Within PBE+D3(BJ), δ-GaSe (biaxial ε∥ = +1.2%, (0001) plane) is found to have a lattice constant a of 3.816 Å, a lattice constant c of 31.61 Å, a density of 4.955 g/cm³, a mean distance to the nearest neighbour of 2.467 Å, a shortest distance from Se to its first shell of neighbours of 2.487 Å and a longest distance from Se to its first shell of neighbours of 2.488 Å. When unstrained GaSe (phase not stated) is measured, the density is 5.03 g/cm³ (298 K). When unstrained GaSe (δ, P63mc) is measured, a = 3.755, c = 31.99 Å (single crystal, X-ray diffraction).